DFT results

## C7H5BrO2 (P21/c)
r²SCAN+rVV10 results
nearest neighbours (H–O): 0.98 Å
nearest neighbours (C–H): 1.08 Å
nearest neighbours (C–O): 1.22 Å
nearest neighbours (C–C): 1.39 Å
nearest neighbours (C–Br): 1.90 Å

## CoRh2Te2 (Ibam)
r2SCAN results
nearest neighbours (Co–Te): 2.51 Å
nearest neighbours (Rh–Te): 2.58 Å

## MoFe4Pt5 (P4/mmm)
r2SCAN results
nearest neighbours (Fe–Pt): 2.68 Å
nearest neighbours (Mo–Mo): 2.73 Å

## CaCuP2 (Cmcm)
r2SCAN results
nearest neighbours (Cu–P): 2.31 Å
nearest neighbours (Ca–P): 2.93 Å